Simulation summary

Crystal	Symmetry	Case	Functional	Result
YScGe	I4/mmm	-	r²SCAN	μ_0M_s 0.14 T; spin polarization of the density of states at the Fermi level 53 %
ordered Rb0.5Li0.5BiMo2O8	C2/c, no. 15	-	r²SCAN shifted to the HSE06 gap	direct absorption edge (α = 1 μm⁻¹) 3.97 eV; computed energy difference ΔE (absorption onset minus band gap) 0.01 eV; direct absorption edge (α = 10 μm⁻¹) 4.00 eV; optical absorption coefficient for vertical transitions at a wavelength of 589 nm 0.00 per μm; ideal solar cell efficiency for a 0.5 μm thick absorber with direct absorption only 0.0 %
Sr2Pd3Ga4Ge	P-4m2, no. 115	-	r²SCAN	interband ε2 at 3 eV 6.5; interband ε2 at 5 eV 5.0
TiVMoIr	F-43m, no. 216	193Ir Mössbauer resonance	r²SCAN	isomer shift (IS) at the Ir site relative to Ir metal 1.66 mm/s; nuclear quadrupole splitting of Ir 0.00 mm/s
TbZrSb	I4/mmm, no. 139	-	r²SCAN+rVV10	magnitude of CQ(Sb) 28.8 MHz; highest NQR transition frequency for Sb 8.63 MHz
CsN3S2O4	P21/c, no. 14	-	r²SCAN	nearest-neighbour N–N distance 1.15 angstrom; nearest-neighbour bond length d(S–O) 1.46 angstrom; nearest-neighbour bond length d(Cs–O) 3.15 angstrom
Mg2PdAu8	C2/m, no. 12	-	r²SCAN	resistivity–mean free path product along the worst axis 14.1 ×10⁻¹⁶ Ω m²
Cu3(P2O7)2	P-1	-	r²SCAN	occupation n_3d per Cu atom 9.0; normalized first moment of the occupied Cu 3d projected density of states about the VBM -3.31 eV; occupation n_3p per P atom 1.1; normalized first moment of the occupied P 3p projected density of states about the VBM -5.98 eV; occupation n_2p per O atom 5.0; normalized first moment of the occupied O 2p projected density of states about the VBM -3.67 eV